Simulation summary

Ti-doped zinc-blende ZnO (2.08% of cation sites) with 2.08% compensating cation vacancies, stress-free, one quasi-random Zn46TiO48 cell
functional: r2SCAN+rVV10
Bader charge of Zn (average): 1.28 e
Bader charge of Ti (average): 2.21 e
Bader charge of O (average): -1.27 e